First-principles data

Formula; Symmetry; Method; Remark; Result
trigonal Zr2Hf2O; P-3m1, #164; SevenNet-l3i5 (machine-learned potential); doubtful: the cell is unstable against strain in DFT; "shear modulus (Hill average) 38.09 GPa; Young's modulus (Hill average) 105.4 GPa; elastic constant C11 219.2 GPa; elastic constant C12 124.7 GPa; elastic constant C13 125.9 GPa; elastic constant C33 178.2 GPa"
Sc2AsPO6; R3m; SevenNet-0 (machine-learned potential); -; "shear modulus (Hill average) 24.04 GPa; Young's modulus (Hill average) 64.42 GPa; elastic constant C11 135.2 GPa; elastic constant C12 75.83 GPa; elastic constant C13 39.43 GPa; elastic constant C33 72.80 GPa"
orthorhombic Sn3Si6C; Imm2, #44; PET-OMat-S (machine-learned potential); -; "shear modulus (Hill average) 40.79 GPa; Young's modulus (Hill average) 103.4 GPa; Poisson's ratio (Hill average) 0.267; Vickers hardness (empirical estimate) 6.160 GPa; longitudinal speed of sound in a polycrystal 5.651 km/s; transverse speed of sound in a polycrystal 3.185 km/s"
tetragonal TaZr2Si2; P4/mbm, #127; PET-OMat-S (machine-learned potential); -; "shear modulus (Hill average) 95.63 GPa; Young's modulus (Hill average) 237.4 GPa; elastic constant C11 292.6 GPa; elastic constant C12 93.29 GPa; elastic constant C13 98.10 GPa; elastic constant C33 222.5 GPa"
rhombohedral LiNaCsP; R3m, #160; PBEsol; -; "shear modulus (Hill average) 6.91 GPa; Young's modulus (Hill average) 18.00 GPa; elastic constant C11 42.06 GPa; elastic constant C12 8.91 GPa; elastic constant C13 6.56 GPa; elastic constant C33 19.16 GPa"
CsCaBr2Cl; Cmmm; MACE-MPA-0+D3(BJ) (machine-learned potential); -; "shear modulus (Hill average) 11.20 GPa; Young's modulus (Hill average) 28.67 GPa; highest zone-centre vibration of the computed cell 249.2 cm⁻¹; Poisson's ratio (Hill average) 0.280; longitudinal speed of sound in a polycrystal 3.226 km/s; transverse speed of sound in a polycrystal 1.784 km/s"
monoclinic YHgOSe; C2, #5; MACE-MPA-0 (machine-learned potential); doubtful; "shear modulus (Hill average) 15.65 GPa; Young's modulus (Hill average) 40.17 GPa; Poisson's ratio (Hill average) 0.284; longitudinal speed of sound in a polycrystal 2.738 km/s; transverse speed of sound in a polycrystal 1.505 km/s; elastic Debye temperature 175.4 K"
Cd5STe4; I-4m2; PBEsol; -; "shear modulus (Hill average) 14.48 GPa; Young's modulus (Hill average) 39.19 GPa; elastic constant C11 69.67 GPa; elastic constant C12 27.56 GPa; elastic constant C13 38.69 GPa"
rhombohedral SnZnPb3Te5; R3m, #160; PET-OMAD-S (machine-learned potential); -; "shear modulus (Hill average) 9.29 GPa; Young's modulus (Hill average) 26.00 GPa; elastic constant C11 47.91 GPa; elastic constant C12 41.40 GPa; elastic constant C13 35.95 GPa; elastic constant C33 64.22 GPa"
Pb2Sn2S3Se; Pm; PBEsol; -; "shear modulus (Hill average) 29.42 GPa; Young's modulus (Hill average) 74.83 GPa; Poisson's ratio (Hill average) 0.272; longitudinal speed of sound in a polycrystal 3.721 km/s; transverse speed of sound in a polycrystal 2.083 km/s; elastic Debye temperature 235.1 K"
trigonal ordered Cd0.75Zn0.25S0.25Te0.75; P3m1, #156; Stillinger-Weber (force field); -; "shear modulus (Hill average) 23.00 GPa; Young's modulus (Hill average) 59.60 GPa; elastic constant C11 81.71 GPa; elastic constant C12 34.24 GPa; elastic constant C13 30.58 GPa; elastic constant C33 83.97 GPa"
VCo5; Cmmm; MACE-MPA-0 (machine-learned potential); -; "shear modulus (Hill average) 110.8 GPa; Young's modulus (Hill average) 283.7 GPa; Poisson's ratio (Hill average) 0.280; longitudinal speed of sound in a polycrystal 6.451 km/s; transverse speed of sound in a polycrystal 3.566 km/s; elastic Debye temperature 532.3 K"